Calculated properties

Zn2MgO3 [I-4m2], at 4 GPa by PET-OMat-S (machine-learned potential) -> average volume per atom 12.0 Å^3/atom
Pb2SnSe2Te [P3m1] by HSE06 -> calculated energy gap 0.57 eV
TaIr [Cmcm] by BEEF-vdW -> density of states within about 0.2 eV of the Fermi energy 0.625 states/eV per atom, average v_F 3.950 10⁵ m/s
AlMgZr2 [Cmmm] by PBEsol (remark: doubtful) -> average v_F 3.132 10⁵ m/s
ordered GaP0.25As0.5Sb0.25 [I-4], -3% uniaxial strain along [110], other dimensions held by HSE06 -> calculated direct band gap 1.117 eV, strain energy per atom 9.640 meV atom⁻¹, uniaxial normal stress (compression negative) -4.470 GPa
Ga3Co4Mn [R-3m], -2.4% biaxial strain in the (0001) plane by HISS -> density of states within about 0.2 eV of the Fermi energy 0.317 states/eV per atom, spin polarisation near the Fermi level -43.21 %, highest spin moment of any atom 4.118 Bohr magnetons
BSi2As [I-42d], +1.5% biaxial strain in the (001) plane, other dimensions held by HSE06 -> calculated energy gap 0.65 eV
ScPdNi4 [F-43m], -1.5% uniaxial strain along [110] by r2SCAN -> density of states within about 0.2 eV of the Fermi energy 1.057 states/eV per atom, strain energy per atom 2.083 meV atom⁻¹, uniaxial normal stress (compression negative) -3.611 GPa
ordered TiSi0.5Ge0.5 [P2/m] by HSE06 -> lowest Γ-point phonon frequency excluding acoustic modes (imaginary reported as negative) 95.31 1/cm
trirutile magnesium ditantalate, +1.6% uniaxial strain along [110] by r2SCAN -> strain energy per atom 3.306 meV atom⁻¹, uniaxial normal stress (compression negative) 5.743 GPa
ordered Ba0.5Sr0.5Cd2ZnAg [Amm2] by MACE-MPA-0 (machine-learned potential) -> bulk modulus B_0 35 GPa
Ga2ZnMgBa [F222] by OFR2 -> calculated energy gap 0.00 eV